With transition-state theory on r2SCAN+rVV10, we obtain for the reaction N-H* + MoO2(acac)2 → N-MoO2(acac)* + Hacac (MoO2(acac)2 = bis(acetylacetonato)dioxomolybdenum) on amorphous Si3N4 with surface densities of 4.3 NH2 and 4.3 NH per nm² (2.33 nm² periodic slab, gas held at 10 Pa) (remark: not checked against measurements; its edge-sharing tetrahedra may be unusually reactive; one patch of a glass that a learned potential made; the slab has a lower form) an Arrhenius activation energy of the gaseous product's desorption step, 250 °C of 0.68 eV, a lg(A/s⁻¹), desorption of the gaseous product, T = 250 °C of 18.3 and a log10 of the desorption rate constant of the gaseous product in s⁻¹ at 250 °C of 11.8. Calculations on the (-111) face of HfO2 (hafnium(IV) oxide) (space group P2_1/c) (baddeleyite structure, axes a < b < c, β = 100°, 15.7 Å slab, relaxed in the 1×1 cell, cut between atomic planes 0.67 Å apart, with O outermost on both sides, for the O atom 0.55 Å below the outermost atom) with DFT-r2SCAN yield an outward relaxation relative to the bulk-terminated position of 0.02 angstrom, a lateral displacement relative to the bulk-terminated position of 0.18 angstrom, a net Bader charge of -1.36 e and a closest O-Hf contact of 2.109 angstrom. With LAK, we obtain for NaCl-type lutetium monosulfide (remark: not checked against measurements) a ρ₀λ product (constant mean free path approximation) of 9.37 ×10⁻¹⁶ Ω m². With DFT-r2SCAN, we obtain for an O atom (bonded to 1 In, 1 Ga and 2 Zn; to 1 In, 1 Ga and 1 Zn without the defect; 2.48 Å from the defect) at interstitial H (charge -1; as H on metal; nearest metals Zn at 1.7 Å, Ga at 1.7 Å, Zn at 2.8 Å, Zn at 2.9 Å and Ga at 3.1 Å) in amorphous multicomponent oxide with In, Ga and Zn cations in a mole ratio of 5:1:3 (remark: such values missed their lab check; a learned potential made the glass; usually not the lowest form at this charge; includes a lasting rearrangement of the glass) a ¹⁷O C_Q of -4.02 MHz and a ηQ of 0.88. With rev-vdW-DF2//PBE0-D3(BJ), we obtain for the gas-phase reaction Sc(N(CH3)2)3 → Sc(N(CH3)2)2 + N(CH3)2 (remark: not checked against measurements) a reaction enthalpy at 298 K of 340.0 kJ/mol. Calculations on a Ga atom (bonded to 5 O; 3.90 Å from the defect) at interstitial H (charge +1; as a hydroxyl; nearest metals Zn at 2.2 Å, Ga at 2.4 Å, Zn at 2.6 Å, Zn at 2.7 Å and In at 2.7 Å) in amorphous InGaZnO4 (cooled at 270 K/ps) with LAK on r2SCAN geometries (remark: such values missed their lab check; a learned potential made the glass) yield a nuclear quadrupole coupling constant C_Q of ⁷¹Ga of -17.7 MHz. Calculations on t-ZrO2 (space group P42/nmc) co-doped with 6.25% Y and 3.12% Ge on cation sites plus 1.56% compensating V_O per O site (relaxed lattice parameters and positions (zero stress), one Zr29Y2GeO63 SQS, no configurational averaging) with DFT-HSE06 (remark: not checked against measurements) yield a calculated E_gap (counting any defect levels) of 5.72 eV. Calculations on the reaction O-[C3H9Si]* + AlMe3 → O-AlMe2* + [C3H9Si]Me (AlMe3 = trimethylaluminium) at a full inhibitor layer of (dimethylamino)trimethylsilane (bound by SiMe3(NMe2) + H* → SiC3H9* + C2H7N; 2.7 per nm²), less one molecule per cell, on amorphous Al2O3 film surface with an areal OH density of 7.2/nm² (simulation cell cross-section 1.11 nm²) with optB88-vdW//r2SCAN+rVV10 (remark: not checked against measurements; from a constrained structure, not a true saddle; one patch of a glass that a learned potential made; the slab has a lower form) yield an energy of the transition state with respect to the separated reactants of 0.24 eV and an activation energy Ea referenced to the adsorbed state of 2.08 eV. Calculations on Cl on O's site next to a vacancy of O in Cu2O (space group Pn-3m) (charge -1) with DFT-r2SCAN yield a Bader partial charge q on one copper atom lying 3.4 Å from the defect center of 0.18 e, a Bader partial charge q on one oxygen atom lying 3.6 Å from the defect center of -1.10 e, a Bader partial charge q on one oxygen atom lying 3.8 Å from the defect center of -1.10 e, a Bader partial charge q on one oxygen atom lying 4.5 Å from the defect center of -1.11 e and a Bader partial charge q on one oxygen atom lying 6.0 Å from the defect center of -1.09 e. Calculations on the decomposition of chemisorbed or physisorbed CH3CHCH2 to surface-bound CH2CHCH2 and H on Co/Si-terminated CoSi2(110) with optB88-vdW//rev-vdW-DF2 (remark: the same calculation in rev-vdW-DF2 missed its lab check) yield an activation energy from the adsorbed reactant of 1.03 eV and a transition-state energy referenced to the vapour-phase reactant of -0.42 eV. Calculations on a substitutional cadmium impurity in Rh (elemental rhodium) (space group Fm-3m) with LAK + defect scattering theory yield a residual resistivity per atomic percent in the dilute limit of 2.96 μΩ cm per at.%. With transition-state theory on rev-vdW-DF2//r2SCAN+rVV10, we obtain for the etch step (*O)3SiF + H(g) → (*O)2SiF• + *OH (H• breaking the Si-O back bond, from the O side) on amorphous SiO2 with 4.1 OH per nm² (at a site where one Si atom starts bonded to F at 1.58, O at 1.60, O at 1.61, O at 1.63 Å, 1.45 nm² cell) (remark: r2SCAN+rVV10 missed its lab check on barriers; one patch of a glass that a learned potential made; one site of one small amorphous model; semilocal DFT tends to lower or remove radicals' barriers; the reference surface relaxed to a lower form; the surface is metastable, as it has a lower form) a log10 of the rate in s⁻¹ at which a free site reacts over the barrier with the gas at 1 Torr, 25 °C of -12.8, a log10 of the rate in s⁻¹ at which a free site reacts over the barrier with the gas at 1 Torr, 250 °C of -5.0 and a log10 of the rate in s⁻¹ at which a free site reacts over the barrier with the gas at 1 Torr, 600 °C of -0.8.